Q: What does harmonic transition-state theory on optB88-vdW//rev-vdW-DF2 give for H transfer to the surface (Ti(CH3)Cl3* → Ti(CH2)Cl3* + H*) on the Al-terminated Al3Ti(110) slab with a preadsorbed Cl layer of 10.0 atoms nm⁻² (supercell area of 1.4 nm²) (remark: the same calculation in rev-vdW-DF2 missed its lab check on clean surfaces' barriers; the surface itself rearranges; an adsorbed state may be short-lived; the layer has a lower arrangement that the search missed; the layer rearranges into a higher form than its reference, and a lower one may exist; may include a further rebuilding of the surface; a lower path may have been missed; may be too fast, as any rise to the separated fragments isn't counted)?
A: The log10 of the forward rate constant in s⁻¹ (200 °C) is -11.7, the log10 of the forward rate constant in s⁻¹ (300 °C) is -7.6 and the log10 of the forward rate constant in s⁻¹ (400 °C) is -4.8.

Task: estimate the DD-PBE0 on HSE06 geometries result for Zr on Hf's site next to interstitial N in monoclinic HfO2 in P21/c (charge 0, spin 1/2, about C1 symmetry, nucleus: O with 3 Hf at 2.15 to 2.24 Å and 1 Zr at 2.27 Å, 2.76 Å from the atom with the most spin) (remark: this charge is never the stable one).
Answer: isotropic ¹⁷O hyperfine coupling a -14.2 MHz, axial ¹⁷O hyperfine coupling b (A∥ = a + 2b) -5.01 MHz, quadrupole coupling eQVzz/h of ¹⁷O -0.68 MHz and net spin on the atom (in its Voronoi cell) 0.030 electrons

Task: estimate the r2SCAN-D4//ωB97X-D3(BJ) result for the gas-phase protolysis Rh(hfac)(CO)2 + CH3CH(CH3)OH → Rh(CH3CH(CH3)O)(CO)2 + Hhfac (Hhfac: hexafluoroacetylacetone (enol), hfac: hexafluoroacetylacetonate) (remark: the same calculation in ωB97M-V missed its lab check on activation energies; a lower saddle may exist).
Answer: activation enthalpy at 298 K (from separated reactants, singlet path) 132.7 kJ/mol

Q: What does PBEsol ΔSCF on r2SCAN geometries give for Bi on Y's site in cubic Y2O3 in Ia-3 (charge -2, on the Y site with 6 O at 2.25 to 2.33 Å, atom: Bi with 4 O at 2.25 to 2.71 Å, part of the defect) (remark: such values missed their lab check, which had only other elements; the frozen core may make Bi's shifts too large)?
A: The core-level Bi 4f binding-energy shift (relative to Bi on Y's site at charge 0) is -1.88 eV.

Task: estimate the rev-vdW-DF2//r2SCAN+rVV10 result for the reaction O-Fe(iPr-amd)* + HCOOH → O-Fe(O2CH)* + HiPr-amd (co-reactant's ligand exchange; following O-H* + Fe(iPr-amd)2 → O-Fe(iPr-amd)* + HiPr-amd; the grafted Fe is bonded to one O and one OH of the surface; iPr-amd = N,N'-diisopropylacetamidinato) on low-cristobalite SiO2(101) with 4.9 single silanol groups per square nanometre (1.63 nm² supercell) (remark: r2SCAN+rVV10 missed its lab check on barriers; a lower path may exist).
Answer: activation barrier (from the adsorbed state) 0.13 eV, transition-state energy (relative to the separated reactants) -0.54 eV, reverse barrier (from the adsorbed products) 0.52 eV and overall barrier (largest rise from any state to a later one, desorption included) 1.20 eV

Task: estimate the RPBE ΔSCF on r2SCAN+rVV10 geometries result for a Cl atom (bonded to Si, and to 3 Ta of the surface) of intact adsorbed SiMe3Cl on pristine tantalum (110) substrate (coverage 0.81 × 10¹⁴ cm⁻²) (remark: its lab check passed, but had no case like this; at best metastable, as a reacted form is lower).
Answer: core-level Cl 2p3/2 binding energy (from the Fermi level, calibrated to one measured line) 200.89 eV

Q: What does RPBE on r2SCAN geometries give for Mo_{i} diffusion in TiSi2 (titanium disilicide) in Cmcm (setting with a shortest and b longest) (remark: not checked against measurements)?
A: The migration barrier (along [100]) is 2.13 eV, the migration barrier (within the (010) plane) is 2.13 eV, the upper bound on the migration barrier (in all three dimensions) is 3.24 eV and the solution energy at the highest saddle (against bulk Mo) is 5.45 eV.

Q: What does ωB97M-V/SMD//B3LYP-D4 with no outer waters give for the reaction [Rh(H2O)6]³⁺ + C2H2N3⁻ ⇌ [Rh(C2H3N3)(OH)(H2O)4]²⁺ + H2O in aqueous solution (ligand, in any protonation state: 1,2,4-triazole) (remark: this method missed its lab check; the method's mean absolute error on like measurements is 9.3 log units)?
A: The log10 of the binding constant at 25 °C is 27.8 and the standard Gibbs energy of reaction at 25 °C is -158.6 kJ/mol.

Q: What does PBEsol (partly with r2SCAN force constants) + T-matrix and Boltzmann transport give for a Cu-on-Zn substitution in zincite (zinc oxide) (defect charge +1, spin moment 2 μB, concentration 1·10²⁰ cm⁻³, neglecting scattering by free electrons and holes) (remark: the same calculation in r2SCAN missed its lab check on dopants that give free carriers; the defect's scattering is probably a little low; leaves out scattering by the defect's spin or reorientation; the change in the bonds probably reaches beyond the atoms calculated; from a small supercell, whose images affect the defect strongly; the longest shear waves are probably too slow; sensitive to a small gap between the defect's levels)?
A: The mean phonon-defect scattering rate (0.5 THz) is 0.053 ns⁻¹ and the mean phonon-defect scattering rate (1 THz) is 0.83 ns⁻¹.

Q: What does RPBE on rescaled rev-vdW-DF2 geometries give for Ta in place of one Co atom in the top plane of the Co/Si-terminated CoSi2(110) surface (remark: the same calculation in rev-vdW-DF2 missed its lab check on pure metals)?
A: The substitution energy (Ta taken from solid Ta, Co returned to ferromagnetic solid Co) is 1.37 eV.

Task: estimate the r2SCAN+rVV10 on rev-vdW-DF2 geometries result for an ordered monolayer of the thiol C12H26S (R-SH → RS* + H*, R = dodecyl, H* on a surface anion) on bare La2O3(0001) in its hexagonal polymorph (3.74 × 10¹⁴ molecules/cm², 2 per cell) (remark: this kind of calculation missed its lab check; such changes were mostly too negative; includes a rearrangement of the surface).
Answer: change in work function on coating (the step in the vacuum level, with no band bending) -0.41 eV

Q: What does LDA on r2SCAN+rVV10 geometries give for the Fe_Ti–V_O defect dipole at a (110) 180° ferroelectric domain wall in tetragonal PbTiO3 (clamped in a and b to SrTiO3, in the +1 charge state, at (0.5, 0.5, 0.5) and (0.5, 0.5, 0) of the paraelectric parent's unit cell, with 91 Å² of domain wall per defect) (remark: not checked against measurements; the wall slides freely from some places; uncorrected for its images' field, which can attract the wall)?
A: The binding energy to the wall (positive if they attract) is 0.185 eV.

Q: What does rev-vdW-DF2 give for the band of the Si-Cl stretch of Cl bonded to Si (one mode per cell) at the reacting site after the step N-H* + SiMe3Cl → N-SiMe2Cl* + CH4 on (0001) face of beta-Si3N4 carrying 6.0 NH2 sites and 6.0 NH sites per nm² (1.5 nm² surface cell) (remark: the product may have lower forms)?
A: The mean length of the stretching bonds is 2.122 Å.

Task: estimate the CCSD(T)//ωB97X-D3(BJ) result for gaseous Mg(NEt2)(OH) (name: (diethylamido)(hydroxo)magnesium) (remark: not checked against measurements).
Answer: vertical ionization energy 7.50 eV, adiabatic ionization energy 7.27 eV, adiabatic electron affinity 0.27 eV and anion vertical detachment energy 1.00 eV

Q: What does DFT-LDA give for BaTiO3 perovskite with 1 Zn on Ti sites and 1 oxygen vacancy per 8 f.u. (single-domain Cm phase, lowest-energy configuration sampled, clamped at its stress-free lattice, 0 K, pseudocubic axes ordered a ≤ b ≤ c) (remark: the same calculation in r2SCAN+rVV10 missed its lab check; the cell is polar, so this may be a frozen ferroelectric's response)?
A: The lowest principal static permittivity is 54.3, the middle principal static permittivity is 166 and the highest principal static permittivity is 197.

Q: What does r2SCAN meta-GGA give for a N-on-O substitution neighboring a N-on-O substitution in rutile tin dioxide in P4_2/mnm (charge +2, C1 symmetry, atom: the other of the defect's two N, with 1 N and 2 Sn as neighbours)?
A: The on-site force constant (stiffest axis, with all other atoms held) is 45.8 eV/Å², the on-site force constant (middle axis, with all other atoms held) is 14.3 eV/Å² and the on-site force constant (softest axis, with all other atoms held) is 7.31 eV/Å².